| compound | symmetry | functional | result |
|---|---|---|---|
| Ba2AgAu3In4 | P-4m2 | r2SCAN meta-GGA | reflectance at 450 nm 60 %; reflectance at 550 nm 66 %; reflectance at 633 nm 69 %; reflectance at 650 nm 69 % |
| PdPt₄InGe (palladium platinum indium germanide) | P4/mmm | r2SCAN meta-GGA | G 67.5 GPa; modulus of elasticity in tension 182 GPa; Poisson ratio 0.35; D_calc 15.7 g/cm³; bulk modulus B 201 GPa; universal anisotropy index (5G_V/GR + KV/KR − 6) 0.48 |